Computed values

## initially bare amorphous HfO2, after replacing 0.8 O per nm² by 2 Cl each, reaction O(surface) + Cl2(g) → 2 Cl(surface) + 1/2 O2(g), 1.20 nm² cell
RPBE//r²SCAN+rVV10 results
remark: not checked against measurements; one patch of a glass that a learned potential made
mean differential reaction energy over the range from zero to this coverage: -1.29 eV